According to HSE06, NbPtCu4 (space group F-43m, cubic) has a formation energy of -0.16 eV/atom.

According to r²SCAN, AlB2PAs2 (space group Imm2) has a formation energy of -0.22 eV/atom.

According to PBEsol, Ta5VC3 (space group P3m1, trigonal) has a formation energy of -0.62 eV/atom.

At the r2SCAN+D3(BJ) level, InAl4Sb3As2 (space group I-4m2, tetragonal) shows a formation energy of -0.30 eV/atom.